Computed values

Crystal, Space group, Case, lab value, Functional, Result
epsilon-tantalum nitride(10-10) slab, "P-62m, hexagonal", 6.0 Å thick layer, "TaN (phase not stated): work function 4.3 eV (film, approximate, gate metal)", PBE, work function 3.2 eV
Al3HfNi3Zr2(010) slab, "Amm2, orthorhombic", 5.9 Å thick layer, -, PBEsol, mean distance to the nearest neighbour 2.513 Å; distance between the film's outermost nuclei 4.529 Å; shortest distance between two atoms 2.409 Å
zinc blende hafnium carbide(110) slab, "F-43m, cubic", 3.5 Å thick layer, "HfC (phase not stated): mean surface energy 2.13 J/m² (1723 K, multiphase equilibrium)", PBEsol, surface energy 2.1 J/m2
Sc2O3 (scandium oxide), -, "(0001) film, thickness ~7 Å, Se replacing the outermost O atoms", -, WC, theoretical band gap 0.0 eV
FeSi-type ruthenium monosilicide(001) slab, "P213, cubic", 9.4 Å thick layer, -, PBE, work function 4.6 eV
BNi6Si2, "P-62m, hexagonal", -, -, PBEsol, theoretical band gap 0.0 eV
anti-CdCl2-type Cs2O, R-3m, "(11-20) surface, 8.3 Å film", Cs2O (R-3m): electron affinity 0.6 eV (n-type), PBEsol, electron affinity 1.3 eV
ordered HgSe0.5Te0.5(11-20) slab, "R3m, rhombohedral", 9.1 Å thick layer, -, HSE03, theoretical smallest direct gap 1.125 eV
HfSe2SnTe2, "Pm, monoclinic", -, -, r2SCAN+D3(BJ), volume 30 Å³/atom
Ba2Cl2PRb(11-20) slab, "P-6m2, hexagonal", 8.9 Å thick layer, -, PBE0@PBE, theoretical band gap 2.2 eV
wurtzite gallium phosphide, "P63mc, hexagonal", "Si_Ga, doped at 1 in 18, biaxially strained by -0.75% in the (0001) plane", -, PBEsol, lattice constant a 3.804 Å; lattice constant c 6.319 Å; mean distance from the doped site to its 4 nearest neighbours 2.274 Å; change in volume per atom -0.289 %
C11b tungsten disilicide(110) slab, -, 4.6 Å thick layer, WSi2 (I4/mmm): work function 4.62 eV, PBE, work function 4.4 eV